Calculated properties

Task: estimate the transition-state theory on HSE06-D3(BJ)//r2SCAN+rVV10 result for tetrakis(dimethylamido)zirconium adsorbed on a-Si3N4 with 4.3 NH2/nm² and 4.3 NH/nm² (1.16 nm² slab cell, gas phase at 10 Pa) (remark: not checked against measurements; one patch of a glass that a learned potential made; the slab has a lower form).
Answer: log10 of the equilibrium fractional coverage by the intact molecule, ignoring reactions (250 °C) -5.0

Q: What does transition-state theory on HSE06-D3(BJ)//r2SCAN+rVV10 give for (cyclopentadienyl)tris(dimethylamido)hafnium adsorbed on a full inhibitor layer of butyl(dimethylamino)dimethylsilane (bound by SiMe2(nBu)(NMe2) + H* → SiC6H15* + C2H7N; 2.1 per nm²) on amorphous SiO2 with 4.1 OH per nm² (1.45 nm² cell, gas at 10 Pa) (remark: not checked against measurements; one patch of a glass that a learned potential made; the slab has a lower form; with estimated vibrations)?
A: The log10 of the equilibrium fractional coverage by the intact molecule, ignoring reactions (250 °C) is -8.1.

Q: What does transition-state theory on rev-vdW-DF2//r2SCAN+rVV10 give for HfCl4 adsorbed on a full inhibitor layer of bis(dimethylamino)dimethylsilane (bound by SiMe2(NMe2)2 + H* → SiC4H12N* + C2H7N; 3.1 per nm²) on non-crystalline Ta2O5 with 4.7 surface OH groups per square nanometer (1.27 nm² slab cell, gas phase at 10 Pa) (remark: not checked against measurements; one patch of a glass that a learned potential made; the slab has a lower form; with estimated vibrations)?
A: The log10 of the equilibrium fractional coverage by the intact molecule, ignoring reactions (250 °C) is -9.7.

Task: estimate the transition-state theory on optB88-vdW//r2SCAN+rVV10 result for tetrakis(dimethylamido)hafnium adsorbed on a full inhibitor layer of 3-hexyne (bound by hexyne → C6H9* + ½ H2; 2.8 per nm²), less one molecule per cell, on bare TiN(100) (1.78 nm² cell, gas at 10 Pa) (remark: not checked against measurements; its electronic state is in doubt; with estimated vibrations).
Answer: log10 of the equilibrium fractional coverage by the intact molecule, ignoring reactions (250 °C) -4.2